Calculated properties

## gas-phase TS for protolytic formation of BCl<sub>2</sub>OCH(CH<sub>3</sub>)<sub>2</sub> from BCl<sub>3</sub> and CH<sub>3</sub>CH(CH<sub>3</sub>)OH with release of HCl, along the singlet reaction coordinate
ωB97X-D3(BJ) results
absolute frequency of the imaginary mode: 1050 1/cm
Hirshfeld charge of the first reactant fragment: -0.22 e

## transition state (TS) of HN(CH<sub>3</sub>)<sub>2</sub>(g) + cyclo[CH<sub>2</sub>SiH<sub>2</sub>CH<sub>2</sub>SiH<sub>2</sub>](g) → CH<sub>3</sub>N(CH<sub>3</sub>)SiH<sub>2</sub>CH<sub>2</sub>SiH<sub>2</sub>CH<sub>3</sub>(g), singlet path; second reactant: a molecular model of a carbosilane ring of two Si; surface modeled: a low-k organosilicate
ωB97X-D3(BJ) results
absolute frequency of the imaginary mode: 306 1/cm
Hirshfeld charge of the first reactant fragment: 0.35 e